{"compound": "alpha-iron", "system": "(110)-oriented surface, d_slab = 6.0 Å", "method": "BLYP", "magnetic moment per atom [μB per atom]": 2.7}